Crystal & System & Theory & Remark & Result \\
\hline
amorphous SiO$_2$ with 4.1 OH/nm² & reaction O-[C5H13O2Si]* + MoF6 → O-MoF5* + [C5H13O2Si]F at a full inhibitor layer of trimethoxy(propyl)silane (bound by Si(nPr)(OMe)3 + H* → SiC5H13O2* + CH4O; 2.8 per nm²), less one molecule per cell,, A = 1.45 nm², P = 10 Pa & transition-state theory on rev-vdW-DF2//r2SCAN+rVV10 & not checked against measurements; from a constrained structure, not a true saddle; one patch of a glass that a learned potential made; the separated products may be too high; the slab has a lower form; with estimated vibrations & log10 of the net turnover frequency in s⁻¹ at 250 °C, neglecting competing reactions -15.2; log10 of the net turnover frequency in s⁻¹ at 400 °C, neglecting competing reactions -11.9; log10 of the net turnover frequency in s⁻¹ at 550 °C, neglecting competing reactions -9.8 \\
amorphous Si$_3$N$_4$ with 4.3×10¹⁴ cm⁻² NH$_2$ and 4.3×10¹⁴ cm⁻² NH & reaction [C5H7O2]* + Ru(EtCp)(NC4H4) → EtCp* + [C5H7O2]Ru(NC4H4) (Ru(EtCp)(NC4H4) = (ethylcyclopentadienyl)(pyrrolyl)ruthenium) at a full inhibitor layer of acetylacetone (enol) (bound by Hacac + NH2* → C5H7O2* + NH3; 3.4 per nm²), less one molecule per cell,, A = 1.16 nm², P = 10 Pa & transition-state theory on HSE06-D3(BJ)//r2SCAN+rVV10 & not checked against measurements; from a constrained structure, not a true saddle; its edge-sharing tetrahedra may be unusually reactive; one patch of a glass that a learned potential made; the final products' energy is unknown; the slab has a lower form; with estimated vibrations & log10 of the net turnover frequency in s⁻¹ at 150 °C, neglecting competing reactions -73.1; log10 of the net turnover frequency in s⁻¹ at 250 °C, neglecting competing reactions -59.5; log10 of the net turnover frequency in s⁻¹ at 350 °C, neglecting competing reactions -50.2 \\